Computed values

a-InGaZnO4, O atom (bonded to 3 In; 2.50 Å from the defect) at an O vacancy (charge 0; the missing O was bonded to 3 In and 1 Ga; nearest metals In at 1.7 Å, In at 2.2 Å, Ga at 2.2 Å, In at 2.3 Å and Ga at 3.5 Å) / r²SCAN (remark: not checked against measurements; a learned potential made the glass; it may ionize in a larger cell; with the core hole its sign may differ) / initial-state ΔBE(O 1s) vs. the O mean in the defect-free film -0.07 eV / O 1s binding energy shift in the initial-state approximation, relative to the same atom without the defect 0.35 eV
free-standing (011) slab of monoclinic (P21/c) HfO2 with 8 cation layers, H2O adsorbed on both faces, 1 per 37 Å² on each / one-shot HSE06 on r2SCAN+rVV10 orbitals and geometries (remark: not checked against measurements; sensitive to the arrangement of H; the k-mesh can miss a band edge) / depth of the bulk conduction band minimum below the mean vacuum level of the two faces 1.19 eV
PF3/NiAl(110) with mixed Al/Ni termination / r2SCAN+rVV10//rev-vdW-DF2 (remark: the same calculation in rev-vdW-DF2 missed its lab check on binding energies) / free energy of adsorption with harmonic vibrational contributions at 200 °C and 10 Pa -0.13 eV / free energy of adsorption with harmonic vibrational contributions at 300 °C and 10 Pa 0.12 eV / free energy of adsorption with harmonic vibrational contributions at 400 °C and 10 Pa 0.37 eV
neutral C atom interacting with a neutral Cr atom in vacuum, lowest-energy state found, with respect to the isolated atoms / scalar-relativistic MP2 (remark: not checked against measurements) / two-body interaction energy at 0.1 Å separation 10409.8 eV / two-body interaction energy at 0.125 Å separation 7284.7 eV / two-body interaction energy at 0.15 Å separation 5342.0 eV / two-body interaction energy at 0.2 Å separation 3099.7 eV / two-body interaction energy at 0.25 Å separation 1921.1 eV / two-body interaction energy at 0.3 Å separation 1259.7 eV
amorphous InGaZnO_x (In/Ga/Zn molar ratio 5/1/3), O atom (of a hydroxyl; neighbours Ga at 1.96 Å (which has 4 O), In at 2.27 Å (6 O), In at 2.30 Å (6 O); H at 1.001 Å; 1.0 Å from the defect) at interstitial H (charge +1; as a hydroxyl; nearest metals Zn at 2.4 Å, In at 2.6 Å, Ga at 2.6 Å, In at 2.8 Å and In at 3.1 Å), spectral broadening 1 eV, measured ZnO peak used as the energy calibration standard / r2SCAN with a full core hole (remark: not checked against measurements; a learned potential made the glass) / O K-edge XAS peak cross-section (1st of 2 peaks) 1.05 Mb / peak absorption cross section at the oxygen K edge (2nd peak out of 2) 1.39 Mb
gas-phase proton-transfer reaction MoOCl3 + HI → MoOCl2I + HCl / CCSD(T)//ωB97X-D3(BJ) (remark: the same calculation in ωB97M-V missed its lab check on activation energies; its basis overbinds saddles with such heavy atoms, so the barrier is probably too low) / Δ‡H at 298 K (doublet PES, referenced to separated reactants) -13.9 kJ/mol
gas-phase dissociation Ru(PhEt)(C4H6)⁺ → Ru(C4H6)⁺ + PhEt, PhEt: ethylbenzene, ligand: butadiene / ωB97M-V//ωB97X-D3(BJ) (remark: not checked against measurements) / dissociation energy at 0 K 3.24 eV
Cu (Fm-3m), cleavage through a sheet of V on Cu sites in the (111) plane, 4.52 V per nm² or 1 per 4 primitive cells of the plane, neutral cell, cut between atomic planes 2.06 Å apart / PBEsol on rescaled r2SCAN geometries (remark: the same calculation in r2SCAN missed its lab check) / change in relaxed work of separation per V atom (bulk-to-surface segregation energy, negative if embrittling) 0.17 eV / relative shift of the relaxed separation work from the pure-crystal value 3.7 %
cubic rhodium aluminide (RhAl) (No. 221), suspended (111)-oriented film, 0.77 nm in thickness,, conduction along [10-1] at 300 K, 9 layers of atoms, each face ending in aluminum / PBEsol on rescaled r2SCAN geometries (remark: not checked against measurements) / ballistic conductance per unit width for a Fermi level shift of -0.2 eV 6.19 G₀/nm / ballistic conductance per unit width for a Fermi level shift of -0.1 eV 5.73 G₀/nm / ballistic conductance per unit width for a Fermi level shift of +0.1 eV 5.84 G₀/nm / ballistic conductance per unit width for a Fermi level shift of +0.2 eV 6.21 G₀/nm
cubic hafnium(III) nitride (HfN) (No. 225), O randomly substituted for N, defect-to-lattice-site ratio 5.8:100, corresponding to 12% of the nitrogen positions / GGA-PBEsol / electronic density of states at the Fermi energy, N(E_F) 0.30 states/(eV atom)
gaseous FeF(CO)2, name: dicarbonylfluoroiron / ωB97M-V//ωB97X-D3(BJ) (remark: a ground state's spin is unsure; spin-contaminated) / change in anion energy upon geometry optimization from the neutral structure -0.38 eV
neutral Sb atom interacting with a neutral Ir atom in vacuum, lowest-energy state found, with respect to the isolated atoms / scalar-relativistic ωB97M-V (remark: not checked against measurements; lacks spin-orbit coupling, which matters here) / two-body interaction energy at 1.1 Å separation 200.3 eV / two-body interaction energy at 1.2 Å separation 129.3 eV / two-body interaction energy at 1.3 Å separation 83.83 eV / two-body interaction energy at 1.4 Å separation 53.26 eV / two-body interaction energy at 1.5 Å separation 32.64 eV / two-body interaction energy at 1.6 Å separation 19.19 eV
gas-phase oxidative addition Mo(CH2CHCH2)Cp(CO) + CH3OH → MoH(CH2CHCH2)(CH3O)Cp(CO) / ωB97X-D3(BJ) / q_Hirshfeld(Mo) in the first reactant 0.43 e / second reactant's reacting O–H bond length 0.96 Å / MBO of the reacting O–H bond in reactant 2 0.98 / Hirshfeld atomic charge q(O) in the second reactant -0.26 e
gallium monoarsenide (GaAs), vanadium substituting for gallium, neutral charge state, spin moment 2 μ_B, defect density 1×10²⁰ cm⁻³ / PBEsol (partly with r2SCAN force constants) + T-matrix and Boltzmann transport (remark: the same calculation in r2SCAN missed its lab check; leaves out scattering by the defect's spin or reorientation; from a small supercell, whose images affect the defect strongly) / lattice thermal conductivity at 300 K with defect scattering from the mass difference only 35.0 W m⁻¹ K⁻¹ / lattice thermal conductivity κ_L at 300 K including only the force-constant perturbation of the defect 27.6 W m⁻¹ K⁻¹
reaction 28 TiAl(s) + Ti(N(CH3)2)2Cl2(g) → 14 TiAl2(s) + TiCl2(s) + 2 Ti2N(s) + 6 TiH2(s) + 4 TiC(s) / RPBE//rev-vdW-DF2 (remark: this method missed its lab check, putting depositions too far uphill) / electronic contribution to the reaction energy -12.70 eV / reaction free energy ΔG(T = 200 °C, p_i = 1 bar for each gas) -11.20 eV / reaction free energy ΔG(T = 300 °C, p_i = 1 bar for each gas) -10.68 eV / reaction free energy ΔG(T = 400 °C, p_i = 1 bar for each gas) -10.19 eV
gaseous BH2Et⁺, doublet, cation of: ethylborane / ωB97X-D3(BJ) / length of the shortest bond between central B and ligand H 1.178 Å / longest B(center)–H(ligand) distance 1.190 Å / central atom–ligand distance d(B–C) 1.741 Å / min ∠C-B-H 101 ° / ∠(C–B–H)_max 118 ° / θ(H–B–H) 133 °